zinc-blende GaSb (F-43m) (at 2 GPa) was studied in DFT-PBEsol, where its average volume per atom equals 27.5 Å^3/atom. Within DFT-PBEsol, FeMnNi₂ (I4̄m2, tetragonal) (remark: not the ground state) is found to have an average volume per atom of 11.2 Å^3/atom. Ru7Ni3 (Amm2) (-1.6% biaxial strain in the (100) plane) was studied in DFT-PBEsol, where its DOS near E_F (about ±0.2 eV) equals 1.107 states/eV per atom. Within PBE+U, F₇K₂MnNi (Imma, orthorhombic) is found to have a magnetic moment of 0.18 μB/atom.